First-principles data

Calculations on Au on Si's site next to interstitial vanadium (V, which isn't a vacancy) in diamond cubic Si [Fd-3m] (charge -1, spin 3/2, about C3v symmetry, nucleus: Si with 4 Si at 2.34 to 2.36 Å, 5.97 Å from the atom with the most spin, mean of 3 alike) with HSE06 (remark: sensitive to the k-mesh; the isotropic part lacks core polarization) yield a smallest-magnitude principal value of the ²⁹Si hyperfine tensor of -4.18 MHz, a median-magnitude eigenvalue of A(²⁹Si) of -4.23 MHz and a largest-magnitude principal value of the ²⁹Si hyperfine tensor of -5.29 MHz. With HSE06, we obtain for Cu replacing Si in zinc blende SiC (3C polytype, charge -2, spin 1/2, about C1 symmetry, nucleus: Si with 4 C at 1.83 to 1.91 Å, 3.05 Å from the atom with the most spin) (remark: the isotropic part lacks core polarization) a smallest-magnitude principal value of the ²⁹Si hyperfine tensor of 7.48 MHz, a median-magnitude eigenvalue of A(²⁹Si) of 8.77 MHz and a largest-magnitude principal value of the ²⁹Si hyperfine tensor of 9.13 MHz. With HSE06, we obtain for Ir replacing Si in beta-Si3N4 [P6_3/m] (charge -1, spin 1, about Cs symmetry, nucleus: Si with 4 N at 1.67 to 1.79 Å, 2.8 Å from the atom with the most spin) (remark: the ground state is unsure; the isotropic part lacks core polarization) a smallest-magnitude principal value of the ²⁹Si hyperfine tensor of 2.86 MHz, a median-magnitude eigenvalue of A(²⁹Si) of 5.07 MHz and a largest-magnitude principal value of the ²⁹Si hyperfine tensor of 5.36 MHz.